Task: estimate the r²SCAN+D3(BJ)-ATM result for Na2MgSnSe4 [I-4].
Answer: min. optical phonon freq. at Γ (imag. as negative) 56.32 1/cm, average electronic part of the relative permittivity 4.561, mean long-wavelength refractive index 2.136 and birefringence n_∥ − n_⊥ relative to the optic axis 0.001

Q: What does hybrid DFT (HSE06) give for ZrGe [Cmcm]?
A: The min. optical phonon freq. at Γ (imag. as negative) is 104.4 1/cm.

Q: What does DFT (PBEsol) give for ScZr3O [Pm-3m]?
A: The min. optical phonon freq. at Γ (imag. as negative) is 154.3 1/cm, the total EPC strength λ is 0.677 and the electron mean free path at 300 K is 2.806 nm.

Q: What does r²SCAN+D3(BJ) give for TiTe3 [P21/m] (at a pressure of 4 GPa)?
A: The min. optical phonon freq. at Γ (imag. as negative) is 42.48 1/cm.